- a-Ga-Zn-O (cation ratio Ga:Zn = 1:5), O atom (bonded to 1 Ga and 2 Zn; 3.62 Å from the defect) at interstitial H (charge -1; as a hydroxyl; nearest metals Zn at 2.3 Å, Zn at 2.4 Å, Zn at 2.6 Å, Ga at 2.6 Å and Zn at 2.6 Å): LAK on r2SCAN geometries (remark: such values missed their lab check; a learned potential made the glass; metals trap two of the electrons, and in HSE06 such forms are almost never as stable as charge +1; includes a lasting rearrangement of the glass; the sign means little, as η is near 1) quadrupole coupling C_Q of ¹⁷O -4.43 MHz
- monoclinic HfO2 (space group P21/c), Nb on Hf's site next to Si on Hf's site, net spin 1 μB at charge 0 and 2 μB at charge -1, in a metastable form at charge 0: DD-r2SCAN (remark: such values missed their lab check) relaxation energy (charge 0, from the geometry of charge -1) 0.94 eV, Huang Rhys factor (charge 0, from the geometry of charge -1) 16, effective phonon energy (charge 0, along the 0/-1 configuration coordinate) 51 meV, relaxation energy (charge -1, from the geometry of charge 0) 0.93 eV, Huang Rhys factor (charge -1, from the geometry of charge 0) 17, effective phonon energy (charge -1, along the 0/-1 configuration coordinate) 49 meV
- Ge (germanium) (space group Fd-3m), ordered substitutional alloy with Zn occupying 1/16 of the Ge sites, cell formula Ge15Zn, SG F-43m, charge 0, tensile axis [111], other σij = 0: r2SCAN transverse strain (perpendicular to the load and to [1-10], at 1% tensile strain) -0.2 %, transverse strain (perpendicular to the load and to [1-10], at 2.5% tensile strain) -0.6 %, transverse strain (perpendicular to the load and to [1-10], at 5% tensile strain) -1.1 %, transverse strain (perpendicular to the load and to [1-10], at 7.5% tensile strain) -1.5 %, transverse strain (perpendicular to the load and to [1-10], at 10% tensile strain) -1.8 %, transverse strain (perpendicular to the load and to [1-10], at 12.5% tensile strain) -2.1 %
- reaction AlCpCl* → AlCl* + (Cp)* on Al-terminated Ni2Al3(10-11): optB88-vdW//rev-vdW-DF2 (remark: the same calculation in rev-vdW-DF2 missed its lab check; the saddle has no imaginary mode on a rigid slab) activation barrier from the adsorbed reactant 0.52 eV
- zircon-type ZrSiO4, N_O–P_Si, charge +1, spin 1/2, about Cs symmetry, nucleus: O with 1 Si at 1.63 Å and 2 Zr at 2.12 to 2.32 Å, 2.82 Å from the atom with the most spin, mean of 2 alike: DD-PBE0 on HSE06 geometries isotropic ¹⁷O hyperfine coupling a -7.07 MHz, axial ¹⁷O hyperfine coupling b (A∥ = a + 2b) -4.00 MHz, net spin on the atom (in its Voronoi cell) 0.022 electrons
- surface reaction CH2N(CH)CH2_ads → CH2NCH2_ads + CH_ads over Pt(111): RPBE//rev-vdW-DF2 activation barrier from the adsorbed reactant 0.74 eV
- layered hexagonal (held flat) GaN with Be on 12.5% of the cation sites and Sn on 12.5% of the cation sites, stress-free, one quasi-random Ga36Be6Sn6N48 cell: r2SCAN+rVV10 effective coordination number of N 3.3, mean bond length of N 1.909 Å
- polar orthorhombic (Pca21) HfO2 with Al on 6.25% of the cation sites and W on 3.12% of the cation sites, stress-free, one quasi-random Hf29Al2WO64 cell, uniform polarization reversal through the tetragonal structure: PBEsol (remark: the same calculation in r2SCAN+rVV10 missed its lab check; the tetragonal structure is distorted; real films switch at far lower fields) intrinsic coercive field from the path's steepest slope (forward) 10.4 MV/cm, intrinsic coercive field from the path's steepest slope (backward) 12.2 MV/cm
- adsorbed Al(C2H5)3 on Al-terminated Al3Ta(110) carrying 17.9 pre-adsorbed Ta per nm², surface cell area 1.4 nm²: rev-vdW-DF2 (remark: an adsorbed state may be short-lived; it may split as it lands) shortest bond from adsorbate Al to surface Ta 2.72 Å, shortest bond from adsorbate C to surface Ta 2.37 Å, shortest bond from adsorbate H to surface Ta 2.18 Å, longest Al-C bond length within the adsorbate 2.27 Å, C-C bond length within the adsorbate 1.53 Å
- atomic N adsorbed on diamond(111), with one H on each top C atom, coverage 1.14 per nm², reacted: NH (with H from the surface, on C): HSE06-D3//r2SCAN+rVV10 (remark: not checked against measurements; other products may be lower) reactive adsorption energy from the gas (negative if exothermic) -2.84 eV
- cubic BN (boron nitride) (space group F-43m), Mg_B, spin-polarized, total moment 1 μB at charge state 0 and 0 μB at charge state -1: DD-r2SCAN mass-weighted displacement ΔQ between the charge states (0/-1) 0.52 amu^½ Å, largest displacement of an atom between the charge states (0/-1) 0.08 Å
- 3C-gallium monophosphide, W_Ga, charge +1, spin 1, about Td symmetry, nucleus: W with 4 P at 2.36 Å, part of the defect and with the most spin: PBEsol on HSE06 geometries (remark: transition-metal guests' couplings missed their lab check; the orbital term is left out, and may be large; the isotropic part lacks core polarization) axial ¹⁸³W hyperfine coupling b (A∥ = a + 2b) 0.00 MHz
- alpha-Ga2O3 (space group R-3c), La on Ga's site, neutral, La relaxed off the site, averaged over directions: PBEsol (partly with r2SCAN force constants) + T-matrix and Boltzmann transport (remark: the same calculation in r2SCAN missed its lab check; the change in the bonds probably reaches beyond the atoms calculated) lattice thermal conductivity at 300 K (1e17 defects/cm³) 15.2 W/(m K), lattice thermal conductivity at 300 K (1e18 defects/cm³) 15.2 W/(m K), lattice thermal conductivity at 300 K (1e19 defects/cm³) 14.8 W/(m K), lattice thermal conductivity at 300 K (1e20 defects/cm³) 12.6 W/(m K), lattice thermal conductivity at 300 K (1e21 defects/cm³) 7.60 W/(m K)
- orthorhombic IrSi (iridium monosilicide) (space group Pnma), Sb_Si: optB86b-vdW on r2SCAN geometries (remark: not checked against measurements) solution energy (against bulk Sb and bulk Si) 1.38 eV
- GaN (0001) face bearing H2O on one in four first-layer Ga atoms and OH on all the others, etch step *Ga + *OH + HBr(g) → *Ga-Br + H2O(g) (HBr turning OH into H2O), 1.05 nm² surface cell: r2SCAN+rVV10 (remark: other bonds change too; the polar slab has an unscreened field; the surface is metastable, as it has a lower form) zero-point correction to the reaction energy (from the separated reactants to the separated products) 0.06 eV
- a free-standing (101) film of 12 cation layers cut from polar orthorhombic (Pca21) Hf0.5Zr0.5O2, polar axis c, Hf and Zr in alternate planes, with 3 H2O taken up on each face and 1 × (H⁺ taken off on the positive face and H⁺ added on the negative face) per 37 Å² cell: one-shot HSE06 on r2SCAN+rVV10 orbitals and geometries (remark: not checked against measurements; the bare film is only metastable) energy change from the bare film (per cell, taking up H2O, negative if favorable) -8.901 eV
- PdSi (space group Pnma), (100) surface, MnP-type structure, axes b < a < c, 16.7 Å slab, a corrugated cut whose sides interlock by 0.03 Å, with Pd outermost on both sides, reconstructed in a cell of 6.13 × 6.91 Å, for the outermost Si atom: r2SCAN Bader charge 0.22 e, shortest Si-Si distance 2.386 Å
- F-43m AlSb containing 2.7×10²⁰ cm⁻³ of Cd_Al defects (1.56% of Al sites), ordered neutral dopants, undoped-host lattice (r2SCAN+rVV10), site sym. -43m: r2SCAN (remark: not checked against measurements) mean nearest-neighbor distance of Cd 2.759 Å, displacement of Cd from the lattice site 0.00 Å, mean nearest-neighbor distance of the replaced atom in the undoped host 2.667 Å
- amorphous Si3N4 with NH2 and NH surface densities of 4.3 and 4.3 nm⁻², etch step (*N)2(*NH)Si(NH2) + HF(g) + H2O(g) → (*N)(*NH)SiF(NH2) + *NH + H2O(g) (HF breaking the Si-N back bond (to *N), with H2O as the proton's relay), reacting Si initially has N nearest neighbors at 1.71, 1.71, 1.81 and 1.85 Å and loses its bond to the one at 1.81 Å, 1.16 nm² cell: transition-state theory on rev-vdW-DF2//r2SCAN+rVV10 (remark: r2SCAN+rVV10 missed its lab check on barriers; a lower path may exist; its edge-sharing tetrahedra may be unusually reactive; one patch of a glass that a learned potential made; one site of one small amorphous model; the surface is metastable, as it has a lower form) log10 of the rate constant of crossing the barrier in s⁻¹ (from the adsorbed state, 25 °C) -8.7, log10 of the rate constant of crossing the barrier in s⁻¹ (from the adsorbed state, 250 °C) 0.5, log10 of the rate constant of crossing the barrier in s⁻¹ (from the adsorbed state, 600 °C) 5.4
- HCl/hydroxylated m-ZrO2(001), θ(HCl) = 1.9 nm⁻², bridging OH before adsorption 7.5 nm⁻², reaction HCl(g) → HCl(surface, split or whole), 1.07 nm² surface cell: rev-vdW-DF2//r2SCAN+rVV10 (remark: not checked against measurements) mean reaction energy (from zero up to this coverage) -1.39 eV, mean reaction energy (from 0.9 per nm² up to this coverage) -1.41 eV
- orthorhombic TiSi2 (titanium disilicide) (space group Fddd), free-standing wire, 2.03 nm across and running along [100],, a shortest and c longest, Ti37Si74 per period, 111 atoms in total, 300 K, current parallel to the wire: RPBE on rescaled r2SCAN geometries (remark: not checked against measurements) ballistic conductance (Fermi level shifted by -0.2 eV) 22.7 G₀, ballistic conductance (Fermi level shifted by -0.1 eV) 21.5 G₀, ballistic conductance (Fermi level shifted by +0.1 eV) 20.3 G₀, ballistic conductance (Fermi level shifted by +0.2 eV) 18.8 G₀
- a-InGaZnO4 cooled at a rate of 3 × 10¹² K/s, O atom (bonded to 1 In, 2 Ga and 1 Zn; 2.93 Å from the defect) at an O vacancy with one H 2.9 Å away (charge -1; as H on metal; the missing O was bonded to 3 In; the metals nearest to the vacant site are In at 1.9 Å, In at 1.9 Å, In at 2.0 Å, Zn at 2.9 Å and Ga at 3.5 Å): r2SCAN (remark: such values missed their lab check; a learned potential made the glass; metals trap two of the electrons, and in HSE06 such forms are almost never as stable as charge +1; includes a lasting rearrangement of the glass) quadrupole coupling C_Q of ¹⁷O 3.39 MHz, field-gradient asymmetry η 0.78
- a-Ga-Zn-O (cation ratio Ga:Zn = 1:1), O atom (bonded to 2 Ga and 1 Zn; 2.78 Å from the defect) at interstitial H (charge +1; as a hydroxyl; nearest metals Ga at 2.4 Å, Zn at 2.4 Å, Ga at 2.7 Å, Ga at 2.7 Å and Zn at 2.9 Å): LAK on r2SCAN geometries (remark: such values missed their lab check; a learned potential made the glass; includes a lasting rearrangement of the glass) quadrupole coupling C_Q of ¹⁷O 5.46 MHz
- aqueous oxidation of the Si-Si bond of SiH-Si under the dimer of a nine-atom cage cut from Si(100) and capped with H (a cluster model of silicon) by peracetic acid, 1 M etchant, +3 explicit H2O, multi-step oxidation: ωB97M-V/SMD//B3LYP-D4 (remark: this method missed its lab check) electronic energy of the reactant complex relative to the separated reactants -33.1 kJ/mol, electronic energy of the intermediate relative to the separated reactants (with the bond whole) 32.6 kJ/mol, electronic energy of the second transition state relative to the separated reactants (Si-O forms, Si-Si breaks and O-O breaks) 56.0 kJ/mol, electronic energy of the product complex relative to the separated reactants -515.8 kJ/mol
- reaction AlH(N(CH3)2)* → Al(N(CH3)2)* + H* on Al/Cu-terminated η2-CuAl(001) (axes b < c < a): optB88-vdW//rev-vdW-DF2 (remark: this method puts whole depositions too far uphill) reaction energy (each species adsorbed separately) 0.24 eV
- HCOOH* → CHOH* + O* on Ir(211) already carrying 9.1 × 10¹⁴ CO/cm², surface cell area 1.09 nm²: rev-vdW-DF2 (remark: the barrier may be too high, as the path starts above the reactants' lowest state) O-C distance in the transition state (breaking bond) 1.98 Å, magnitude of the transition state's imaginary frequency (rigid slab) 213 cm-1, net Bader charge on the adsorbate in the transition state -0.53 e, zero-point correction to the forward barrier -0.08 eV
- a-In-Ga-O (cation ratio In:Ga = 1:1), In atom (bonded to 5 O at 2.10 to 2.15 Å), non-defective cell, melt-quench realization 6: r2SCAN (remark: such values missed their lab check, which had only other elements; a learned potential made the glass) quadrupole coupling C_Q of ¹¹⁵In 195 MHz, field-gradient asymmetry η 0.36
- amorphous In-Ga oxide (In:Ga = 1:5), Ga atom (bonded to 5 O; 3.56 Å from the defect) at interstitial H (charge -1; as H on metal; nearest metals Ga at 1.5 Å, Ga at 2.7 Å, Ga at 2.9 Å, In at 3.2 Å and Ga at 3.3 Å): HSE06 on r2SCAN geometries (remark: such values missed their lab check; a learned potential made the glass; usually not the lowest form at this charge; includes a lasting rearrangement of the glass) quadrupole coupling C_Q of ⁷¹Ga -17.9 MHz
- a-In-Zn-O (cation ratio In:Zn = 1:2), O atom (bonded to 1 In and 2 Zn; 2.73 Å from the defect) at an O vacancy holding two H (charge 0; as two H on metals; the missing O was bonded to 2 In and 2 Zn; nearest metals Zn at 1.9 Å, In at 2.4 Å, Zn at 2.6 Å, In at 2.8 Å and Zn at 3.0 Å): HSE06 on r2SCAN geometries (remark: such values missed their lab check; a learned potential made the glass) quadrupole coupling C_Q of ¹⁷O 3.79 MHz
- a-HfO2/a-InGaZn4O7 stack, O atom (bonded to 1 H at 0.98 Å, 1 Ga at 1.87 Å, 1 Zn at 2.22 Å and 1 In at 2.30 Å; bonded to the added H; 2.3 Å into the amorphous InGaZn4O7 from the interface) at a Zn vacancy with added H (charge +2; spin moment 1 μB; 2.5 Å into the amorphous InGaZn4O7 from the interface) in a stack: PBEsol ΔSCF on HSE06 geometries (remark: atoms' shifts narrowly missed their lab check; one small model of the interface; includes a wider rearrangement of the stack; atoms move off their sites; the passivant doesn't stay bonded at the defect) initial-state part of the O 1s shift (relative to the same atom without the defect) 0.77 eV, final-state (screening) part of the O 1s shift (relative to the same atom without the defect) 0.70 eV
- C2H2 adsorbed on Al/Cu-terminated θ-CuAl2(101): detailed balance with unit sticking on rev-vdW-DF2 (remark: this method missed its lab check on binding energies) log10 of the desorption rate constant in s⁻¹ (200 °C) -3.8, log10 of the desorption rate constant in s⁻¹ (300 °C) -0.2, log10 of the desorption rate constant in s⁻¹ (400 °C) 2.3
- an O vacancy near the interface of nitrided SiO2 on the polar faces of 4H-SiC, 2.3 Å into the amorphous SiO2 from interface 1, the Si face, (0001), of 4H-SiC against nitrided SiO2, total charge 0, reaction: among the atoms of Si-Si + HF, a step that breaks Si-Si and F-H and forms Si-H, Si-H and Si-F: r2SCAN (remark: one path at one site in one model; not checked against measurements) reaction energy (final less initial state) 0.15 eV